Relaxed structures from a DFT study of Si on Al's site near the interface of amorphous Al2O3 on amorphous SiO2

They can include metastable forms and reference structures, such as a clean host or a free molecule. Learned potentials proposed many of the starting structures, and made any amorphous part.

A periodic cell (Al51O148Si36, charge +1), relaxed in r2SCAN:
235
Lattice="11 0 0 0 11 0 0 0 24.3453" pbc="T T T"
Al 5.389 1.118 0.073
Al 2.449 2.934 0.078
O 0.89 2.132 0.249
Si 7 7.622 0.247
O 3.817 9.086 0.175
O 4.094 2.282 0.401
Si 8.736 5.333 0.366
O 3.191 6.244 0.379
Al 5.881 4.979 0.564
Al 10.444 2.984 0.801
O 2.269 10.902 0.788
Al 0.506 0.529 0.994
O 7.516 4.505 1.14
O 5.912 6.687 1.159
O 7.839 8.547 1.212
Al 10.819 7.199 1.329
O 9.736 1.465 1.351
O 1.807 8.268 1.411
Al 3.718 10.271 1.577
O 5.113 0.338 1.715
O 9.415 6.107 1.65
Si 2.446 6.712 1.701
O 2.508 3.541 1.788
O 5.296 4.197 2.028
Al 4.118 2.953 2.108
O 1.042 6.031 2.075
O 10.845 3.709 2.408
Al 8.504 1.283 2.609
O 10.602 8.401 2.567
O 0.459 10.874 2.67
Al 7.393 9.12 2.807
O 7.469 10.891 2.842
Al 6.951 4.182 2.949
Al 5.34 6.908 2.882
Al 1.209 9.26 2.92
O 7.043 2.333 2.975
Al 9.95 5.103 2.978
O 3.458 6.663 3.054
O 5.748 8.553 3.108
Al 1.422 3.571 3.168
O 3.021 9.888 3.156
Al 5.913 0.916 3.253
O 4.352 2.098 3.634
O 8.541 4.424 3.739
O 6.203 5.684 3.863
O 1.573 1.987 3.956
Al 0.214 0.885 4.08
O 9.509 1.407 4.062
O 8.415 8.39 4.053
O 10.28 6.155 4.298
Al 10.187 7.932 4.294
O 2.441 4.295 4.365
O 0.976 8.544 4.534
Al 3.844 10.265 4.676
O 5.492 10.904 4.672
Al 2.903 5.885 4.826
Al 3.103 2.328 4.98
Al 9.12 5.165 5.408
O 10.777 3.297 5.46
O 0.202 10.883 5.55
O 2.951 0.528 5.584
Al 9.314 2.346 5.553
O 3.529 8.802 5.632
O 4.336 5.743 5.743
Al 6.164 5.976 5.699
Al 7.865 8.211 5.755
O 7.954 6.385 5.889
Al 1.828 8.373 6.033
O 8.347 3.676 6.141
O 7.954 10.028 6.096
Al 6.489 0.042 6.201
O 1.935 6.642 6.202
O 6.08 7.739 6.186
O 9.819 8.301 6.184
O 6.578 1.697 6.522
Al 9.661 10.387 6.519
Al 1.585 0.17 6.635
O 3.465 3.024 6.595
O 9.439 1.195 6.841
O 10.276 5.505 6.756
O 6.036 4.627 6.947
Al 4.709 8.545 6.92
Al 10.969 3.947 7.056
Al 7.03 3.202 7.16
Al 4.287 4.587 7.222
O 5.576 10.032 7.254
O 1.673 9.547 7.394
Al 9.818 6.95 7.647
O 1.255 1.493 7.715
O 1.545 4.263 7.681
Al 1.819 5.966 7.955
O 10.139 10.455 8.246
Al 2.512 2.835 8.251
O 3.56 5.9 8.323
Al 10.495 1.319 8.388
O 10.112 3.125 8.397
O 0.434 7.02 8.491
O 8.752 8.145 8.546
O 3.975 8.792 8.544
O 8.661 5.713 8.723
O 7.299 3.323 8.947
O 4.233 3.58 8.895
Al 5.702 9.653 9.004
Al 2.417 9.431 9.052
Al 8.935 4.067 9.338
Al 8.931 9.721 9.295
O 7.32 10.418 9.338
Al 7.709 7.019 9.398
O 6.192 7.947 9.601
O 5.054 0.172 9.707
Al 5.769 3.658 9.831
O 1.9 2.774 9.933
O 2.422 10.924 9.965
Al 3.697 5.404 10.137
O 1.746 5.514 10.092
O 10.828 1.062 10.212
Al 0.65 6.938 10.273
O 1.866 8.266 10.333
O 5.565 5.31 10.371
Al 6.665 0.686 10.522
Al 1.575 1.292 10.836
O 8.286 1.286 10.922
O 9.748 4.203 10.88
O 9.493 9.919 10.906
O 5.883 2.435 11.113
O 7.738 6.761 11.13
O 3.972 6.923 11.117
Al 4.026 10.893 11.107
Si 9.635 0.47 11.248
Al 1.487 4.008 11.246
Al 5.829 7.005 11.204
O 10.268 7.312 11.173
Si 2.919 8.048 11.64
O 3.294 4.206 11.655
O 3.679 9.389 11.869
O 5.803 10.954 11.943
O 3.074 1.042 12.058
Si 9.009 7.117 12.143
O 0.929 2.442 12.199
O 7.57 4.01 12.229
Si 9.147 4.338 12.383
O 0.881 5.074 12.517
Si 6.414 2.994 12.606
O 5.962 7.821 12.748
O 10.171 0.699 12.754
O 1.989 7.458 12.797
O 9.228 5.8 13.044
O 8.531 8.296 13.128
Si 10.784 2.088 13.338
O 5.285 3.912 13.315
Si 3.681 4.07 13.26
O 9.727 3.273 13.418
Si 6.071 0.273 13.511
O 6.837 1.722 13.517
Si 1.62 6.044 13.547
Si 3.217 1.153 13.698
Si 7.03 8.431 13.779
O 3.089 2.739 13.995
O 3.041 5.352 14.014
O 6.843 10.028 14.143
O 4.627 0.543 14.183
O 2.095 0.249 14.411
O 0.659 6.429 14.758
O 0.188 1.848 14.875
O 6.97 7.645 15.189
Si 1.036 0.663 15.571
O 0.136 10.423 16.031
Si 10.986 6.503 16.205
O 9.791 5.421 16.395
O 10.396 7.986 16.483
O 1.845 1.231 16.832
Si 6.844 7.781 16.788
O 7.091 9.373 17.135
Si 10.683 9.4 17.203
O 1.139 6.193 17.281
O 5.398 7.228 17.256
O 7.812 6.706 17.515
O 8.095 1.167 17.562
Si 8.816 5.463 17.697
O 1.65 3.644 17.763
O 3.152 8.213 17.843
O 8.126 3.974 17.873
Si 7.907 10.54 17.95
O 9.408 9.973 17.996
Si 1.871 2.108 18.169
Si 1.871 5.164 18.265
O 3.435 5.593 18.252
Si 4.193 7.041 18.279
O 0.787 9.241 18.358
Si 8.046 2.494 18.562
O 3.304 1.959 18.913
Si 2.255 9.003 18.919
O 9.726 5.918 18.965
O 0.78 1.477 19.226
O 2.951 10.407 19.253
O 6.682 2.242 19.429
O 7.119 10.616 19.364
O 9.229 2.477 19.699
O 1.159 5.244 19.729
O 4.641 7.254 19.843
Si 3.414 0.75 19.99
Si 6.451 0.826 20.203
Si 10.69 5.71 20.242
O 2.246 8.095 20.265
O 4.9 0.611 20.497
Si 0.812 1.211 20.836
Si 3.59 7.614 21.035
Si 9.652 3.085 21.15
O 2.389 1.066 21.236
O 9.887 4.654 21.151
O 10.896 6.952 21.225
O 0.035 10.899 21.392
O 0.077 2.435 21.581
O 7.109 0.747 21.651
O 4.175 8.865 21.882
O 3.335 6.364 22.021
O 8.534 2.791 22.276
O 9.814 8.89 22.461
Si 0.003 7.762 22.594
Si 10.248 10.403 22.724
O 1.465 8.436 22.83
Si 7.896 1.427 22.852
O 9.088 0.391 23.202
Si 4.863 9.329 23.243
O 2.464 4.183 23.268
Si 3.492 5.409 23.297
O 5.068 10.897 23.286
O 5.019 4.905 23.46
O 6.179 8.42 23.478
O 7.866 6.414 23.861
O 10.705 6.975 23.975
O 6.978 1.733 24.144
O 0.211 10.323 24.078
O 9.753 4.231 24.2
Al 1.928 9.378 24.185

A periodic cell (Al51O148Si36, net moment 1 μB), relaxed in r2SCAN:
235
Lattice="11 0 0 0 11 0 0 0 24.3453" pbc="T T T"
Al 5.364 0.93 0.128
Al 2.537 2.843 0.074
O 2.7 6.157 0.116
Si 7.231 7.424 0.089
O 4.18 8.629 0.234
Si 8.932 5.159 0.3
O 1.054 1.94 0.356
O 4.122 2.128 0.435
Al 6.013 4.796 0.469
O 2.534 10.385 0.685
Al 0.981 0.233 0.849
Al 10.546 2.819 0.84
O 7.673 4.336 0.978
O 6.204 6.534 1.023
O 8.145 8.363 1.113
O 9.467 1.554 1.185
Al 9.903 7.774 1.173
O 9.477 6.073 1.566
O 1.916 8.02 1.567
O 2.663 3.604 1.701
Si 2.379 6.414 1.7
O 5.176 0.18 1.756
Al 4.159 9.724 1.764
O 5.482 4.072 1.959
Al 4.21 2.918 2.102
O 10.909 3.572 2.411
O 1.191 5.623 2.462
O 3.763 6.384 2.521
Al 8.518 1.295 2.568
O 10.586 8.472 2.575
O 5.69 8.583 2.598
O 0.672 10.836 2.565
Al 5.425 6.8 2.66
Al 7.41 9.125 2.695
O 7.516 10.855 2.78
Al 7.108 4.137 2.906
Al 10.274 5.182 2.873
Al 1.319 9.154 2.915
O 7.091 2.298 3.079
Al 1.552 3.737 3.075
O 3.122 9.758 3.204
Al 5.926 0.901 3.271
O 4.417 2.058 3.623
O 8.712 4.474 3.59
O 1.652 2.052 3.832
O 6.272 5.692 3.788
Al 0.335 0.906 3.939
O 9.607 1.38 3.966
O 8.331 8.339 3.961
O 10.285 6.216 4.277
Al 10.199 7.964 4.305
O 2.618 4.208 4.414
O 0.932 8.607 4.569
Al 3.819 10.324 4.718
O 5.52 10.828 4.658
Al 3.098 2.43 4.949
Al 2.807 5.888 4.966
Al 9.114 5.184 5.281
Al 9.41 2.348 5.442
O 10.875 3.271 5.469
O 0.215 10.947 5.48
O 2.938 0.595 5.571
Al 6.139 5.963 5.641
Al 7.854 8.2 5.702
O 3.527 8.88 5.689
O 4.325 5.753 5.818
O 7.933 6.372 5.845
O 8.336 3.637 5.967
Al 1.856 8.333 6.015
O 7.962 10.037 6.016
O 6.065 7.758 6.071
O 9.764 8.307 6.136
Al 6.495 0.025 6.201
Al 9.662 10.433 6.435
O 1.907 6.66 6.453
Al 1.572 0.178 6.6
O 6.522 1.67 6.561
O 3.474 3.021 6.643
O 10.215 5.486 6.709
O 9.422 1.226 6.776
O 6.068 4.606 6.921
Al 4.723 8.528 6.904
Al 10.974 3.971 7.037
Al 7.076 3.183 7.087
Al 4.318 4.581 7.254
O 5.63 9.986 7.269
O 1.651 9.556 7.379
Al 9.785 6.914 7.633
O 1.249 1.476 7.722
O 1.526 4.262 7.734
Al 1.821 5.949 8.116
Al 2.507 2.826 8.237
O 10.103 10.475 8.181
Al 10.48 1.329 8.332
O 10.1 3.132 8.37
O 3.59 5.863 8.406
O 8.725 8.135 8.52
O 3.986 8.782 8.541
O 0.336 6.949 8.577
O 8.633 5.708 8.727
O 7.328 3.303 8.905
O 4.264 3.571 8.94
Al 2.412 9.416 9.016
Al 5.692 9.628 9.013
Al 8.92 9.72 9.236
Al 8.937 4.066 9.318
O 7.308 10.403 9.347
Al 7.708 7.021 9.416
O 6.187 7.932 9.643
O 5.04 0.144 9.721
Al 5.819 3.641 9.81
O 1.917 2.756 9.937
O 2.411 10.885 9.981
O 1.745 5.51 10.126
O 10.813 1.06 10.175
Al 3.752 5.35 10.168
Al 0.629 6.931 10.322
O 1.889 8.23 10.312
O 5.618 5.28 10.417
Al 6.653 0.665 10.523
Al 1.56 1.268 10.81
O 9.508 9.896 10.845
O 8.276 1.259 10.931
O 9.728 4.211 10.875
O 5.9 2.422 11.107
Al 4.005 10.859 11.111
Si 9.634 0.444 11.207
Al 1.494 3.983 11.245
O 7.767 6.78 11.155
O 3.999 6.881 11.157
Al 5.853 6.986 11.247
O 10.305 7.329 11.282
Si 2.928 8.011 11.627
O 3.293 4.183 11.674
O 3.683 9.351 11.885
O 5.794 10.94 11.955
O 3.064 1.013 12.07
O 0.921 2.411 12.184
O 7.557 4.013 12.245
Si 9.018 7.115 12.192
Si 9.136 4.328 12.381
O 0.872 5.024 12.535
Si 6.407 2.985 12.601
O 10.176 0.655 12.718
O 1.977 7.417 12.774
O 5.993 7.784 12.813
O 9.214 5.778 13.075
O 8.552 8.3 13.175
Si 10.767 2.05 13.307
O 5.273 3.886 13.33
Si 3.67 4.049 13.276
O 9.712 3.236 13.392
Si 6.066 0.274 13.515
O 6.833 1.719 13.521
Si 1.605 6.016 13.544
Si 3.21 1.134 13.704
Si 7.055 8.443 13.824
O 3.07 2.719 14.006
O 3.026 5.332 14.031
O 4.624 0.539 14.196
O 6.848 10.042 14.16
O 2.1 0.233 14.441
O 0.635 6.411 14.751
O 0.151 1.801 14.85
O 7.045 7.726 15.271
Si 1.02 0.653 15.575
O 0.16 10.397 16.066
Si 10.951 6.522 16.191
O 9.766 5.441 16.441
O 10.323 7.998 16.425
O 1.782 1.268 16.837
Si 6.858 7.838 16.861
O 5.392 7.256 17.217
Si 10.667 9.365 17.209
O 1.109 6.269 17.278
O 7.064 9.418 17.309
O 8.144 1.195 17.622
O 7.795 6.742 17.599
O 1.668 3.712 17.673
Si 8.831 5.523 17.771
O 3.204 8.308 17.873
O 8.183 4.019 17.978
O 9.431 9.977 18.029
Si 1.85 2.189 18.14
Si 7.95 10.586 18.07
Si 1.841 5.215 18.235
O 3.4 5.656 18.214
Si 4.197 7.079 18.252
O 0.74 9.065 18.361
Si 8.019 2.525 18.617
O 3.298 1.988 18.843
Si 2.217 8.998 18.944
O 9.756 6.047 19.003
O 0.752 1.677 19.245
O 6.55 2.288 19.293
O 2.691 10.486 19.272
O 7.287 10.743 19.549
O 1.128 5.217 19.702
O 4.687 7.209 19.807
Si 3.357 0.784 19.931
O 9.082 2.439 19.866
Si 6.374 0.932 20.187
O 4.857 0.437 20.276
Si 10.693 5.729 20.285
O 2.302 8.078 20.276
Si 0.829 1.375 20.855
Si 3.626 7.492 21.01
O 9.77 4.7 21.113
O 2.421 1.225 21.204
Si 9.597 3.129 21.255
O 0.062 0.065 21.385
O 0.018 6.859 21.362
O 0.079 2.576 21.624
O 6.742 1.233 21.695
O 3.3 6.183 21.881
O 4.3 8.626 21.946
O 9.929 8.971 22.22
O 8.561 2.854 22.466
Si 0.071 7.873 22.599
Si 10.202 10.495 22.651
O 1.573 8.441 22.841
O 8.814 0.269 22.873
Si 7.776 1.497 22.886
O 2.53 3.933 23.114
Si 3.375 5.286 23.22
Si 5.069 9.106 23.249
O 5.163 10.672 23.337
O 6.498 8.344 23.371
O 4.929 4.936 23.528
O 8.131 6.266 23.714
O 10.643 7.325 24.055
O 10.971 10.428 24.068
O 6.897 1.684 24.219
O 10.091 4.189 24.196
Al 2.36 8.766 24.311

A periodic cell (Al51O148Si36, charge -1), relaxed in r2SCAN:
235
Lattice="11 0 0 0 11 0 0 0 24.3453" pbc="T T T"
Al 5.379 1.047 0.089
Al 2.623 2.947 0.078
Si 7.098 7.54 0.126
O 3.803 9.013 0.056
Si 8.976 5.38 0.312
Al 6.129 4.8 0.437
O 1.077 2.26 0.498
O 4.098 2.153 0.581
O 2.389 10.968 0.676
Al 0.665 0.596 1.013
O 6.048 6.546 0.997
Al 10.646 3.11 1.065
O 7.768 4.492 1.106
O 7.907 8.48 1.107
Al 0.112 7.321 1.182
O 1.472 8.574 1.157
Si 2.759 5.669 1.285
O 9.869 1.555 1.436
Al 3.748 10.167 1.493
O 5.303 0.015 1.56
O 2.805 4.005 1.559
O 1.245 6.029 1.572
O 9.579 6.208 1.586
O 5.53 3.985 1.864
Al 4.151 3.007 2.331
Al 8.61 1.258 2.642
O 3.706 6.248 2.616
O 10.637 8.303 2.613
O 10.892 3.857 2.68
Al 5.446 6.798 2.665
Al 7.487 9.036 2.716
O 0.613 10.9 2.685
Al 1.245 9.174 2.842
O 7.627 10.812 2.777
Al 7.015 4.081 2.909
O 7.114 2.219 3.008
Al 9.853 5.255 2.994
O 5.854 8.419 2.985
Al 5.983 0.697 3.124
O 3.087 9.729 3.076
O 4.346 1.519 3.386
O 8.524 4.424 3.78
O 6.164 5.602 3.78
O 3.838 3.717 3.977
Al 0.327 0.862 4.101
O 9.627 1.451 4.103
O 8.454 8.436 4.067
O 1.574 2.143 4.213
Al 0.843 3.757 4.204
Al 3.315 5.36 4.207
Al 10.238 7.966 4.311
O 10.151 6.203 4.388
O 1.67 5.184 4.521
O 1.025 8.563 4.547
Al 3.891 10.192 4.588
O 5.604 10.685 4.607
Al 3.366 2.218 4.877
O 3.069 0.495 5.549
Al 9.005 5.24 5.479
Al 9.263 2.369 5.576
O 10.71 3.456 5.569
O 4.181 5.906 5.609
Al 6.055 6.04 5.587
O 0.279 10.909 5.585
Al 7.827 8.226 5.733
O 3.501 8.81 5.674
O 7.809 6.427 5.789
Al 6.492 0.005 6.145
Al 1.809 8.454 6.088
O 8.315 3.688 6.204
O 6.02 7.796 6.169
O 9.887 8.419 6.181
O 7.974 10.024 6.155
O 6.562 1.694 6.319
Al 9.705 10.379 6.517
Al 1.685 0.264 6.626
O 3.397 3.055 6.572
O 9.479 1.205 6.827
O 5.885 4.605 6.763
O 10.052 5.618 6.9
Al 4.142 4.708 7.026
Al 4.68 8.584 6.952
Al 6.886 3.198 7.078
O 1.233 7.188 7.078
Al 10.836 4.124 7.233
O 5.57 10.078 7.276
O 1.753 9.716 7.453
Al 10.367 7.216 7.587
O 1.254 1.558 7.713
O 1.481 4.346 7.732
Al 2.471 2.912 8.216
O 3.568 6.044 8.16
Al 1.742 6.003 8.316
O 10.133 10.47 8.268
Al 10.504 1.329 8.371
O 10.031 3.121 8.462
O 8.979 8.052 8.584
O 4.017 8.836 8.625
O 8.094 5.409 8.751
O 7.098 3.028 8.887
O 4.166 3.748 8.927
Al 5.728 9.672 9.011
O 0.133 6.496 9.08
Al 2.42 9.42 9.089
Al 7.81 6.964 9.317
Al 8.955 9.67 9.311
Al 8.704 3.937 9.357
O 7.346 10.409 9.371
O 6.29 7.942 9.542
O 5.08 0.238 9.714
Al 5.713 3.616 9.849
O 1.955 2.745 9.936
Al 3.907 5.521 9.885
O 2.419 10.91 10.022
O 2.086 5.452 10.1
O 10.836 1.09 10.215
O 5.655 5.289 10.384
O 1.905 8.149 10.354
Al 6.683 0.725 10.515
Al 0.681 6.701 10.725
Al 1.563 1.292 10.845
O 8.283 1.354 10.932
O 9.443 4.166 10.922
O 9.47 9.969 10.929
O 4.113 6.945 11.025
O 7.885 6.906 11.107
Al 4.025 10.93 11.096
Si 9.626 0.519 11.234
O 5.852 2.505 11.238
Al 1.708 3.994 11.226
Al 5.965 7.019 11.155
O 10.445 7.553 11.547
Si 3.047 8.028 11.584
O 3.762 9.392 11.817
O 3.329 4.024 11.89
O 5.814 10.986 11.949
O 3.017 0.999 12.124
O 0.934 2.55 12.203
O 0.912 5.375 12.197
Si 9.064 7.217 12.233
Si 8.998 4.376 12.449
O 7.421 4.096 12.569
O 10.177 0.777 12.735
O 5.999 7.787 12.736
Si 6.301 3.003 12.772
O 2.254 7.456 12.867
O 9.201 5.839 13.069
Si 10.778 2.166 13.319
O 8.527 8.337 13.259
O 9.747 3.365 13.447
Si 6.029 0.244 13.531
Si 3.576 3.914 13.472
Si 1.613 6.102 13.502
O 6.774 1.692 13.615
O 5.176 3.8 13.627
Si 3.147 1.026 13.765
Si 7.003 8.422 13.811
O 2.784 5.169 14.15
O 4.567 0.419 14.203
O 2.992 2.575 14.199
O 6.788 10.007 14.182
O 2.011 0.117 14.46
O 0.54 6.506 14.614
O 0.183 1.868 14.851
O 6.888 7.635 15.217
Si 0.965 0.661 15.579
Si 10.94 6.539 16.107
O 0.006 10.493 16.107
O 9.741 5.464 16.307
O 10.38 8.017 16.466
O 1.798 1.248 16.818
Si 6.806 7.792 16.809
O 1.128 6.178 17.125
O 7.069 9.381 17.164
Si 10.637 9.406 17.25
O 5.375 7.224 17.285
O 7.788 6.715 17.511
O 8.154 1.157 17.605
Si 8.797 5.471 17.634
O 1.547 3.666 17.762
O 8.124 3.974 17.786
O 3.132 8.194 17.85
Si 7.885 10.541 18.002
O 9.362 9.907 18.095
Si 1.79 2.13 18.152
Si 1.815 5.199 18.195
O 3.393 5.569 18.168
Si 4.157 7.007 18.285
O 0.781 9.229 18.362
Si 8.037 2.528 18.547
O 3.213 1.986 18.909
O 9.714 5.903 18.892
Si 2.252 8.998 18.932
O 0.681 1.504 19.182
O 2.954 10.413 19.214
O 6.616 2.292 19.315
O 7.034 10.666 19.373
O 9.159 2.605 19.736
O 1.139 5.398 19.662
O 4.604 7.143 19.848
Si 3.346 0.767 19.978
Si 6.386 0.921 20.174
Si 10.662 5.833 20.197
O 2.267 8.088 20.267
O 4.838 0.712 20.488
Si 0.709 1.256 20.798
O 10.768 7.155 21.083
Si 3.601 7.595 21.061
O 2.278 1.028 21.192
Si 9.641 3.211 21.179
O 9.925 4.775 21.155
O 10.823 0.008 21.3
O 0.068 2.529 21.546
O 7.101 0.967 21.582
O 4.247 8.878 21.792
O 3.356 6.412 22.126
O 8.529 2.957 22.318
Si 10.918 7.893 22.517
O 9.722 9.03 22.506
O 1.364 8.61 22.677
Si 10.16 10.552 22.724
Si 7.84 1.59 22.85
O 2.658 4.039 23.102
O 8.976 0.508 23.221
Si 4.909 9.293 23.198
O 5.156 10.861 23.212
Si 3.586 5.349 23.333
O 5.14 4.87 23.395
O 6.217 8.349 23.398
O 8 6.344 23.75
O 10.659 7.007 23.833
O 0.243 10.607 23.951
O 6.86 1.893 24.084
Al 1.887 9.48 24.077
O 10.023 4.241 24.263

A periodic cell (Al51O148Si36, charge +1), relaxed in HSE06:
235
Lattice="11 0 0 0 11 0 0 0 24.3453" pbc="T T T"
Al 5.343 1.152 0.119
Al 2.511 3.068 0.077
O 3.753 9.098 0.122
Si 6.988 7.651 0.249
Si 8.905 5.485 0.354
O 3.185 6.216 0.361
O 1.01 2.292 0.468
O 4.039 2.308 0.542
Al 6.068 4.994 0.502
O 2.304 0.007 0.69
Al 0.588 0.605 0.968
Al 10.538 3.085 0.999
O 7.688 4.584 1.136
O 5.941 6.679 1.162
Al 0.014 7.382 1.238
O 1.44 8.527 1.186
O 7.782 8.597 1.224
O 9.788 1.544 1.391
Al 3.673 10.275 1.502
O 9.498 6.293 1.637
O 5.108 0.31 1.726
O 2.714 4.069 1.704
Si 2.57 5.737 1.764
O 5.464 4.187 1.967
O 1.033 6.074 2.042
Al 4.152 3.109 2.158
Al 8.544 1.268 2.607
O 10.932 3.768 2.624
O 10.556 8.388 2.64
O 0.498 10.857 2.612
Al 7.377 9.089 2.844
Al 1.195 9.195 2.821
Al 7.087 4.209 2.905
Al 10.084 5.297 2.911
Al 5.354 6.823 2.874
O 7.494 10.882 2.857
O 7.115 2.336 3.006
O 3.511 6.319 3.066
O 3.032 9.824 3.082
Al 5.948 0.916 3.217
O 5.747 8.466 3.196
O 4.338 2.153 3.616
O 8.66 4.516 3.696
O 6.256 5.635 3.878
Al 0.216 0.689 4.082
O 9.567 1.369 4.076
O 1.523 1.867 4.146
Al 0.857 3.47 4.08
O 8.413 8.374 4.092
Al 10.216 7.946 4.319
O 10.373 6.17 4.365
O 2.33 4.24 4.467
O 1.032 8.538 4.512
Al 3.891 10.159 4.585
O 5.503 10.913 4.641
Al 2.929 5.808 4.844
Al 3.158 2.199 4.993
Al 9.14 5.19 5.365
O 10.776 3.306 5.471
O 3.014 0.414 5.562
Al 9.26 2.269 5.559
O 3.583 8.736 5.599
O 0.214 10.768 5.576
O 4.362 5.655 5.748
Al 6.183 5.94 5.696
Al 7.873 8.181 5.774
O 7.973 6.366 5.913
Al 1.878 8.333 5.997
O 8.418 3.676 6.129
O 7.976 9.995 6.122
Al 6.52 0.015 6.159
O 1.975 6.606 6.21
O 6.101 7.696 6.231
O 9.839 8.284 6.213
O 6.777 1.673 6.405
Al 9.689 10.308 6.55
Al 1.629 0.102 6.612
O 3.492 2.941 6.594
O 9.534 1.154 6.834
O 10.28 5.476 6.76
O 6.067 4.572 6.936
Al 4.74 8.548 6.908
Al 7.086 3.182 7.136
Al 10.931 3.935 7.127
Al 4.319 4.52 7.22
O 5.599 10.041 7.242
O 1.729 9.491 7.384
O 1.29 1.432 7.693
O 1.543 4.207 7.664
Al 9.833 6.921 7.656
Al 1.84 5.918 7.949
Al 2.532 2.785 8.242
O 3.575 5.824 8.323
O 10.148 10.413 8.27
Al 10.541 1.257 8.393
O 10.106 3.068 8.417
O 0.448 6.957 8.497
O 4.023 8.768 8.534
O 8.773 8.103 8.564
O 8.667 5.667 8.73
O 7.311 3.275 8.927
O 4.265 3.509 8.872
Al 2.46 9.395 9.047
Al 5.728 9.626 8.999
Al 8.942 9.678 9.317
O 7.338 10.381 9.349
Al 8.929 4.027 9.357
Al 7.723 6.978 9.403
O 6.218 7.918 9.61
O 5.08 0.139 9.711
Al 5.784 3.62 9.818
O 1.923 2.732 9.924
O 2.451 10.887 9.961
Al 3.717 5.373 10.138
O 1.769 5.472 10.088
O 10.859 1.016 10.211
Al 0.673 6.896 10.277
O 1.901 8.219 10.315
O 5.583 5.274 10.351
Al 6.685 0.651 10.531
Al 1.601 1.253 10.838
O 8.311 1.249 10.91
O 9.753 4.173 10.88
O 9.511 9.887 10.919
O 5.912 2.411 11.108
O 7.758 6.727 11.133
O 4 6.883 11.119
Al 4.047 10.86 11.109
Si 9.658 0.438 11.245
Al 1.519 3.972 11.245
Al 5.854 6.979 11.208
O 10.289 7.28 11.17
O 3.319 4.174 11.647
Si 2.944 8.008 11.629
O 3.708 9.345 11.846
O 5.808 10.942 11.947
O 3.075 0.986 12.071
Si 9.03 7.088 12.142
O 0.948 2.415 12.185
O 7.585 3.987 12.229
Si 9.16 4.312 12.383
O 0.907 5.045 12.505
Si 6.428 2.975 12.602
O 10.195 0.676 12.745
O 2.006 7.423 12.778
O 5.992 7.792 12.752
O 9.249 5.771 13.038
O 8.551 8.262 13.127
Si 10.803 2.065 13.324
O 5.302 3.897 13.304
Si 3.7 4.045 13.254
O 9.743 3.244 13.405
Si 6.085 0.258 13.513
O 6.843 1.707 13.516
Si 1.633 6.017 13.542
Si 3.234 1.121 13.709
Si 7.055 8.417 13.78
O 3.118 2.711 13.977
O 3.053 5.323 14.004
O 6.877 10.019 14.118
O 4.643 0.513 14.188
O 2.119 0.239 14.45
O 0.671 6.412 14.745
O 0.202 1.835 14.857
O 6.988 7.683 15.21
Si 1.052 0.68 15.592
O 0.16 10.45 16.078
Si 10.977 6.527 16.184
O 9.775 5.455 16.374
O 10.388 8.016 16.425
O 1.841 1.314 16.826
Si 6.835 7.812 16.806
O 5.383 7.245 17.226
O 7.064 9.397 17.199
Si 10.671 9.399 17.207
O 1.119 6.244 17.271
O 7.793 6.722 17.516
O 8.114 1.182 17.594
Si 8.796 5.477 17.673
O 1.616 3.717 17.778
O 8.115 3.985 17.829
O 3.158 8.251 17.826
O 9.395 9.968 17.996
Si 7.905 10.565 18
Si 1.828 2.181 18.169
Si 1.844 5.234 18.278
O 3.411 5.644 18.263
Si 4.191 7.078 18.267
O 0.753 9.174 18.366
Si 8.006 2.53 18.56
O 3.241 2.017 18.936
O 9.694 5.906 18.947
Si 2.239 9.013 18.903
O 0.704 1.558 19.187
O 2.869 10.456 19.176
O 6.587 2.284 19.329
O 7.144 10.687 19.428
O 1.131 5.343 19.736
O 9.118 2.56 19.766
O 4.679 7.299 19.814
Si 3.34 0.766 19.961
Si 6.381 0.908 20.178
Si 10.649 5.785 20.235
O 2.29 8.12 20.253
O 4.837 0.604 20.43
Si 0.719 1.249 20.788
Si 3.645 7.668 21.017
O 2.288 1.034 21.193
Si 9.618 3.165 21.194
O 9.894 4.726 21.179
O 10.774 7.081 21.154
O 10.846 10.979 21.279
O 6.967 1.017 21.646
O 0.046 2.486 21.57
O 4.205 8.938 21.843
O 3.435 6.435 22.029
O 8.543 2.91 22.372
O 9.726 8.986 22.508
Si 10.905 7.842 22.557
O 1.351 8.536 22.744
Si 10.148 10.517 22.675
Si 7.815 1.559 22.872
O 8.936 0.439 23.166
O 2.588 4.19 23.161
Si 4.838 9.36 23.246
Si 3.59 5.443 23.272
O 5.068 10.927 23.325
O 5.109 4.927 23.455
O 6.141 8.433 23.49
O 7.865 6.446 23.864
O 10.604 6.98 23.905
O 0.211 10.585 23.93
Al 1.845 9.466 24.105
O 6.894 1.848 24.168
O 9.935 4.323 24.33
